Simulation summary

Crystal; Symmetry; Case; Theory; Remark; Result
ScTiNi4; F-43m; -; LDA+SOC; -; DOS near EF (about ±0.2 eV) 0.966 states/eV per atom
LaPdSi; I4_1md; +1.5% axial strain in the [110] direction; OFR2; -; "DOS near EF (about ±0.2 eV) 0.615 states/eV per atom; strain energy Es 1.243 meV per atom; applied uniaxial stress (σ > 0 for tension) 1.256 GPa"
VPd2Al; Fm-3m; -; r2SCAN; not the ground state; "DOS near EF (about ±0.2 eV) 0.721 states/eV per atom; mean carrier speed at the Fermi energy 4.022 10⁵ m/s; spin polarisation of the electronic states near the Fermi level 34.23 %; max. atomic spin moment ms 2.063 Bohr magnetons"
PdZn3; P6_3/mmc; -; OFR2; -; DOS near EF (about ±0.2 eV) 0.286 states/eV per atom
PbSi3Ge4; R3m; (0001) in-plane biaxial strain of -2.25%; rev-vdW-DF2; -; "DOS near EF (about ±0.2 eV) 0.185 states/eV per atom; strain energy Es 10.61 meV per atom; mean in-plane normal stress in the tension-positive convention -2.804 GPa"
LaMo2Ga2C; P4/mmm; -; PBEsol; -; "DOS near EF (about ±0.2 eV) 0.469 states/eV per atom; G_VRH 98.78 GPa; VRH-averaged elastic modulus E 245.1 GPa; elastic stiffness constant C11 360.9 GPa; elastic stiffness constant C12 81.07 GPa; elastic stiffness constant C13 85.97 GPa"
Sr2Cr2OSe2F2; I4/mmm; under 12 GPa; r2SCAN; -; "DOS near EF (about ±0.2 eV) 0.216 states/eV per atom; spin polarisation of the electronic states near the Fermi level 84.16 %; max. atomic spin moment ms 3.236 Bohr magnetons"
BaPdSiGe2; I4mm; (100) in-plane biaxial strain of +3%; r²SCAN+SOC; -; "DOS near EF (about ±0.2 eV) 0.366 states/eV per atom; strain energy Es 12.97 meV per atom; mean in-plane normal stress in the tension-positive convention 3.077 GPa"
TaSi; Pnma; +1% uniaxial strain along [001]; HSE06; -; "DOS near EF (about ±0.2 eV) 0.400 states/eV per atom; strain energy Es 1.628 meV per atom; applied uniaxial stress (σ > 0 for tension) 3.410 GPa"
Ba5In; P4/mmm; (100) in-plane biaxial strain of -1.2%; PBEsol; -; "DOS near EF (about ±0.2 eV) 1.504 states/eV per atom; strain energy Es 1.219 meV per atom; mean in-plane normal stress in the tension-positive convention -0.304 GPa"
Nb4WC2N3; P-6m2; -; HSEsol; -; DOS near EF (about ±0.2 eV) 0.290 states/eV per atom
Sc4N2SbTe; P-6m2; -; vdW-DF2; -; DOS near EF (about ±0.2 eV) 0.762 states/eV per atom
ZrCu2Hg; Fm-3m; -; r²SCAN+SOC; -; "DOS near EF (about ±0.2 eV) 0.322 states/eV per atom; mean carrier speed at the Fermi energy 5.637 10⁵ m/s"
Sr3InO; Pm-3m; -; LDA+U; -; DOS near EF (about ±0.2 eV) 1.005 states/eV per atom
Zr2TiPdSi4; Pm; -; LDA; -; DOS near EF (about ±0.2 eV) 0.568 states/eV per atom
TiTa4; R-3m; -; HSE06; -; DOS near EF (about ±0.2 eV) 1.065 states/eV per atom